compound	case	functional	remark	result
Sr-alloyed rock-salt CaO containing 4 Sr in place of Ca per 16 formula units	one quasi-random cell, stress-free, space group Fmm2	r2SCAN+rVV10	not checked against measurements	normalised weight w_O at the valence band edge 0.93; normalised weight w_Sr at the valence band edge 0.07; Ca character of the CBM 0.67; Sr character of the CBM 0.31
perovskite CaTiO₃ with 2 K at Ca sites and 2 Nb at Ti sites among 8 formula units	one quasi-random cell, stress-free, space group Cc	r2SCAN+rVV10	not checked against measurements	normalised weight w_O at the valence band edge 0.96; Ti character of the CBM 0.76; Nb character of the CBM 0.18
anatase TiO2 with 1 B for Ti and 1 Ta for Ti in 16 formula units	lowest arrangement found, stress-free, space group P1	r2SCAN+rVV10	not checked against measurements	normalised weight w_O at the valence band edge 0.97; Ti character of the CBM 0.95